First-principles data

Pm3S4 (I-42d); r2SCAN+rVV10; ρ: 6.06 g/cm³; energy relative to the most stable decomposition products: 31 meV atom⁻¹; Fermi-level density of states: 0.48 per eV per atom
BaPbTi$_{2}$O$_{6}$ (P3m1, #156); r2SCANh; ion-clamped dielectric constant: 5.54; frequency of the softest optical mode at the Brillouin-zone center: -62 cm⁻¹; highest zone-centre phonon wavenumber with the longitudinal-optical (LO) correction: 835 cm⁻¹